Computed values

Q: What does PBE give for MnMoGe2 (space group P2_1, no. 4) (biaxially strained by +1% in the (001) plane)?
A: The maximum first-shell Ge–neighbour separation r_max is 3.154 angstrom and the ε_⊥ (normal to the (001) plane) is -0.656 %.

Q: What does rev-vdW-DF2 give for orthorhombic GeS (uniaxial strain ε = -1% along [010])?
A: The maximum first-shell Ge–neighbour separation r_max is 2.467 angstrom and the average strain perpendicular to the loading direction is 0.590 %.

Task: estimate the r²SCAN result for Sn3Ge2 (space group P4/mbm, no. 127) (uniaxial strain ε = +0.5% along [110]) (remark: doubtful).
Answer: maximum first-shell Ge–neighbour separation r_max 3.292 angstrom

Task: estimate the PBE result for GeSi3 (space group Pm, no. 6) (biaxially strained by -4.5% in the (001) plane).
Answer: maximum first-shell Ge–neighbour separation r_max 2.410 angstrom and ε_⊥ (normal to the (001) plane) 2.087 %

Q: What does PBE give for MnGeO4 (space group Cmmm, no. 65) (biaxially strained by -1% in the (001) plane)?
A: The maximum first-shell Ge–neighbour separation r_max is 1.932 angstrom and the ε_⊥ (normal to the (001) plane) is 0.623 %.

Task: estimate the PBEsol result for GeMoO5 (space group Pmn2_1, no. 31) (uniaxial strain ε = -1.5% along [010]).
Answer: maximum first-shell Ge–neighbour separation r_max 2.190 angstrom and average strain perpendicular to the loading direction 0.198 %

Task: estimate the PBE result for Sn3Si2GeO12 (space group P2, no. 3) (at 2.5 GPa).
Answer: maximum first-shell Ge–neighbour separation r_max 1.782 angstrom and volume change -6.895 %

Task: estimate the PBEsol result for Te2GeO6 (space group P21/c) (+3% uniaxial strain along [001]).
Answer: maximum first-shell Ge–neighbour separation r_max 1.907 angstrom and average strain perpendicular to the loading direction -0.963 %

Task: estimate the PBEsol result for GeSiO4 (space group Cmmm) (+2.4% uniaxial strain along [001]).
Answer: maximum first-shell Ge–neighbour separation r_max 1.907 angstrom and average strain perpendicular to the loading direction -0.747 %

Q: What does r²SCAN give for Sn2Ge2SeTe3 (space group Cm) (-0.75% uniaxial strain along [001])?
A: The maximum first-shell Ge–neighbour separation r_max is 3.371 angstrom.

Q: What does PBEsol give for Ge3SiO8 (space group Cmmm, no. 65) (biaxially strained by +1% in the (001) plane)?
A: The maximum first-shell Ge–neighbour separation r_max is 1.945 angstrom and the ε_⊥ (normal to the (001) plane) is -0.574 %.

Q: What does PBEsol give for Y2Re4SiGeC2 (space group Amm2)?
A: The maximum first-shell Ge–neighbour separation r_max is 2.516 angstrom.

Task: estimate the PBEsol result for BaGe (space group Cmcm, no. 63).
Answer: maximum first-shell Ge–neighbour separation r_max 2.621 angstrom

Q: What does r²SCAN give for Pt2Ge3 (space group Pnma) (+0.8% uniaxial strain along [001])?
A: The maximum first-shell Ge–neighbour separation r_max is 2.632 angstrom and the average strain perpendicular to the loading direction is -0.308 %.

Q: What does PBE give for GeSi5 (space group Pmma, no. 51)?
A: The maximum first-shell Ge–neighbour separation r_max is 2.425 angstrom.

Q: What does PBEsol give for IrNi3Ge2Si2 (space group Pm, no. 6) (biaxially strained by +3% in the (001) plane)?
A: The maximum first-shell Ge–neighbour separation r_max is 2.873 angstrom and the ε_⊥ (normal to the (001) plane) is -3.181 %.